First-principles data

With HSE06 on r²SCAN+rVV10 geometries, we obtain for Hf0.5Zr0.5O2 in the antipolar Pbca structure with a cation-site Ge doping level of 6.25% (on a (001) polar-phase template at +2% epitaxial strain, in its own energetically favored orientation, one Hf15Zr15Ge2O64 quasirandom configuration) (remark: not checked against measurements) a calculated band gap (counting any defect levels) of 4.88 eV.
With r²SCAN+rVV10, we obtain for HfO2:Ti (6.25 cat%) in the monoclinic P21/c phase (on a (001) polar-phase template at 0% epitaxial strain, in its own energetically favored orientation, one Hf30Ti2O64 quasirandom configuration) (remark: not checked against measurements) a calculated band gap (counting any defect levels) of 3.45 eV.
With r2SCAN, we obtain for wurtzite-type GaN with magnesium substituted on 25% and tantalum on 12.5% of the cation sites (zero stress, one Ga30Mg12Ta6N48 special quasirandom structure (SQS)) (remark: the same calculation in HSE06 missed its lab check) a calculated band gap (counting any defect levels) of 1.96 eV.
With LDA, we obtain for a 3-layer stack of InSe in AbbA CaaC AccA stacking (sites lettered from the bottom, anions in capitals) (remark: not checked against measurements) a calculated band gap of 0.83 eV.
Calculations on polar orthorhombic HfO2 (Pca2₁) with N on 3.12% of anion sites, charge-compensated by vacancies on 1.56% of O sites ((111) thin film biaxially strained by -2%, Hf32O61N2 simulation cell) with HSE06 on r²SCAN+rVV10 geometries (remark: not checked against measurements) yield a calculated band gap (counting any defect levels) of 4.85 eV.
With DD-PBE0 on r²SCAN+rVV10 geometries, we obtain for Al/Cl co-substituted anatase TiO2 with 2 Al on the Ti sublattice and 2 Cl on the O sublattice per 8 f.u. (most stable configuration found, cell and ions fully relaxed, P-1 symmetry) (remark: not checked against measurements) a calculated band gap of 4.29 eV.
Calculations on a periodically repeated stack of (001)-oriented TiO2 and GeO2 layers on a common anatase lattice ((m, n) = (3, 1) cation layers, stress σ = 0, space group P-4m2) with HSE06 on r²SCAN+rVV10 geometries (remark: not checked against measurements) yield a calculated band gap of 3.61 eV.
With HSE06 on r²SCAN+rVV10 geometries, we obtain for a rutile cell of 8 TiO2 formula units with 1 Ti replaced with Sr and 2 H inserted interstitially (lowest-energy configuration found, relaxed to zero stress, space group Cm) (remark: not checked against measurements; the rutile cell is partly reconstructed) a calculated band gap of 4.19 eV.
With DD-PBE0 on r²SCAN+rVV10 geometries, we obtain for the perovskite compound LaScO3 (coherently strained (001) film, biaxial ε_∥ = -3%, P21/m symmetry) (remark: not checked against measurements) a calculated band gap of 6.02 eV.
With rev-vdW-DF2, we obtain for a MoSSe/WSe2 heterobilayer with AbA BaB stacking (MoSSe on top, Se-Mo-S from bottom to top) (registry given bottom first, anions in caps, strained to a shared lattice constant a) (remark: not checked against measurements) a calculated band gap of 1.26 eV.
With r²SCAN+rVV10, we obtain for perovskite SrTiO3 with 1 La for Sr and 1 Al for Ti in 4 formula units (lowest arrangement found, (001) film at +2% biaxial strain, space group P1) (remark: not checked against measurements; for one orientation of the dopants) a calculated band gap of 2.39 eV.
Calculations on polar o-HfO2 with 18.8% of the cations replaced by Lu and 4.69% of the O sites left vacant as compensation (zero stress, one Hf26Lu6O61 special quasirandom structure (SQS)) with HSE06 on r²SCAN+rVV10 geometries (remark: not checked against measurements; the polar phase is strongly distorted; a more distorted form of the stress-free polar phase is lower) yield a calculated band gap (counting any defect levels) of 5.67 eV.
Calculations on the 180° domain wall on the (10-10) plane in wurtzite MgS (zigzag-type domain wall, IDB* configuration, strained biaxially by +3% transverse to the polar axis) with r²SCAN+rVV10 (remark: not checked against measurements; small changes of the gap are unreliable) yield a calculated band gap (of a single domain, on the supercell's k-mesh) of 3.73 eV, a calculated band gap (with the walls, on the supercell's k-mesh) of 3.69 eV, a valence band edge relative to a single domain's of 0.03 eV and a conduction band edge relative to a single domain's of 0.00 eV.
With PBEsol, we obtain for zincblende ZnO with 4.17% Mg cation substitution (zero stress, one Zn46Mg2O48 special quasirandom structure (SQS)) (remark: the same calculation in HSE06 missed its lab check) a calculated band gap (counting any defect levels) of 0.71 eV.
Calculations on HfO2, tetragonal, S.G. P42/nmc, 6.25% of cation sites occupied by Ce (zero stress, one Hf30Ce2O64 special quasirandom structure (SQS)) with HSE06 on r²SCAN+rVV10 geometries (remark: not checked against measurements) yield a calculated band gap (counting any defect levels) of 4.27 eV.
With HSE06 on r²SCAN+rVV10 geometries, we obtain for a 4-layer stack of WSe2 in AbA BcB AbA BaB stacking (sites lettered from the bottom, anions in capitals) (remark: not checked against measurements) a calculated band gap of 1.67 eV.
With HSE06, we obtain for GaN (wurtzite), Y content 50% of cation sites (zero stress, one Ga24Y24N48 special quasirandom structure (SQS)) (remark: this method missed its lab check) a calculated band gap (counting any defect levels) of 2.96 eV.
With HSE06 on r²SCAN+rVV10 geometries, we obtain for AlN (wurtzite), La content 16.7% of cation sites ((0001)-oriented film at -3% biaxial strain, single Al40La8N48 special quasirandom structure, lowest unconstrained polarization-switching path found for 48 formula units) a calculated band gap (at the transition state) of 3.50 eV.
Calculations on polar o-HfO2 with 6.25% of the cations replaced by Co and 3.12% of the O sites left vacant as compensation (zero stress, one Hf30Co2O62 special quasirandom structure (SQS)) with HSE06 (remark: not checked against measurements) yield a calculated band gap (counting any defect levels) of 4.39 eV.
Calculations on wurtzite GaN with Be on 16.7% of the cation sites and Ti on 16.7% of the cation sites (stress-free, one quasi-random Ga32Be8Ti8N48 cell) with HSE06 (remark: this method missed its lab check) yield a calculated band gap (counting any defect levels) of 2.94 eV.
With HSE06, we obtain for wurtzite-type GaN with calcium substituted on 4.17% and silicon on 4.17% of the cation sites (zero stress, one Ga44Ca2Si2N48 special quasirandom structure (SQS)) (remark: this method missed its lab check) a calculated band gap (counting any defect levels) of 3.19 eV.
Calculations on a rutile cell of 8 TiO2 formula units with 2 Ti replaced with In and 2 Li inserted interstitially (lowest in energy of the arrangements tried, cell shape and volume relaxed, space group C2) with DD-PBE0 on r²SCAN+rVV10 geometries (remark: not checked against measurements) yield a calculated band gap of 4.03 eV.
With LDA, we obtain for Pca2₁ HfO2 with Ce on 12.5% of the cation sites, clustered on neighbouring sites (Hf28Ce4O64 periodic cell, no epitaxial constraint, relaxed lattice) (remark: not checked against measurements) a calculated band gap (counting any defect levels) of 2.10 eV.
With HSE06 on r²SCAN+rVV10 geometries, we obtain for polar o-HfO2 with 3.12% of the cations replaced by Mg and 1.56% of the O sites left vacant as compensation (on a (001) polar-phase template at +3% epitaxial strain, in its own energetically favored orientation, one Hf31MgO63 quasirandom configuration) (remark: not checked against measurements) a calculated band gap (counting any defect levels) of 5.44 eV.